First-principles data

Task: estimate the Boltzmann equation in PET-OMat, on a structure that the potential relaxed and DFT didn't result for intermetallic Ti4Sn in #11 (temperature: 300).
Answer: MLIP-predicted mean relative line width of the phonon modes at 300 K from the Peierls-Boltzmann equation 1.54 %, wave-like tunneling fraction of κL at 300 K from the Boltzmann transport equation with a machine learning potential 6.43 %, 4ph share of the total scattering rate of heat-carrying phonons at 300 K (phonon BTE with an ML potential) 4.6 % and phonon mean-free-path at a normalised accumulated thermal conductivity of 0.5 at 300 K (Peierls–Boltzmann equation, ML interatomic potential) 24.1 nm